DFT results

Calculations on ordered MnSe0.5Te0.5 (space group P-6m2) (+1.2% biaxial strain parallel to (0001)) with DFT (PBE) yield a magnetization M of 0.0 Bohr magnetons per atom.

Calculations on EuCo2Al9 (space group P6/mmm) (at 15 GPa) with SCAN yield a magnetization M of 0.6 Bohr magnetons per atom.

With DFT (r2SCAN), we obtain for TiMnSi2 (space group P21) a magnetization M of 0.3 Bohr magnetons per atom.

With PBE+D3(BJ), we obtain for ordered VS1.5Se0.5 (space group P-6m2) (+3% (0001) biaxial strain, out-of-plane dimension fixed) a magnetization M of 0.3 Bohr magnetons per atom.

Calculations on MnGa2PbO6 (space group P-6m2) with DFT (PBEsol) yield a magnetization M of 0.4 Bohr magnetons per atom.

In the lab, unstrained YFe3 (R-3m) shows a saturation moment per atom of 1.25 μB. With DFT (r2SCAN), we obtain for YFe3 (space group R-3m) (ε_[0001] = -0.75%, uniaxial) a magnetization M of 1.6 Bohr magnetons per atom.

With DFT (PBEsol), we obtain for Mn3Co3GaGe (space group P4mm) (+2% uniaxial strain along [001], other dimensions held) a magnetization M of 1.2 Bohr magnetons per atom.

With PBE+U, we obtain for RbZnVF6 (space group Imma) a magnetization M of 0.2 Bohr magnetons per atom.

Calculations on Sr13Co2Al12 (space group C2/m) with DFT (PBE) yield a magnetization M of 0.1 Bohr magnetons per atom.

Calculations on RbNa2FeF5 (space group P4/mbm) with PBE+U yield a magnetization M of 0.4 Bohr magnetons per atom.

Calculations on cubic perovskite PbCrO3 (at the lattice parameters of PbTiO3) with DFT (PBE) yield a magnetization M of 0.4 Bohr magnetons per atom.

Calculations on CaFe2PbO6 (space group P4/mmm) with AM05 yield a magnetization M of 0.7 Bohr magnetons per atom.